{"formula": "monoclinic Ga2AlInAsSb3", "sg": "Pm", "xc": "HSE06", "mixing energy relative to InAl3AsSb3 and InGa3AsSb3 in the Pm structure [meV atom⁻¹]": 0.649}